Simulation summary

Q: What does r²SCAN give for a (10-10) slab of CoAg intermetallic (P-3m1) (9.3 Å thick layer)?
A: The surface energy is 0.95 J/m2.

Task: estimate the GGA-PBEsol result for molybdenum substituting for tantalum (Mo_Ta) in calcium lanthanum tantalum oxide Ca2LaTaO6 (R-3) (1 of 7 replaced).
Answer: calculated widest gap near the Fermi level 2.603 eV and calculated gap between filled and empty levels 0.204 eV

Q: What does PBEsol+U give for the rutile VO2 (1 0 0) surface (4.5 Å thick layer) (remark: doubtful: it includes the strain energy of another functional's geometry)?
A: The surface energy is 0.89 J/m2.

Task: estimate the GGA-PBEsol result for a neutral gold vacancy (V_Au) (next to 12 Au) in Au4Cu intermetallic (I4/mmm) (25-site supercell).
Answer: density of states within about 0.4 eV of the Fermi level 0.268 states/eV per atom

Q: What does r2SCAN+SOC give for Ti4VIr3 intermetallic (I4/mmm)?
A: The density of states within about 0.2 eV of the Fermi level is 0.436 states/eV per atom.

Q: What does r2SCAN+D3(BJ)-ATM give for the (110) surface of TiIrCuAl (F-43m) (10.7 Å film)?
A: The density of states within about 0.2 eV of the Fermi level is 0.628 states/eV per atom.

Task: estimate the PBEsol+DMFT result for PtNi2Cu3 intermetallic (Pm).
Answer: largest lasting moment of a d shell in the paramagnet 0.305 μB, largest instantaneous moment of a d shell 1.019 μB and mass enhancement of the quasiparticles 1.855

Task: estimate the r²SCAN result for selenium substituting for fluorine (Se_F) (site 1 of 3) in monoclinic ScNa3F6 (1 of 24 replaced).
Answer: substitution energy 6.37 eV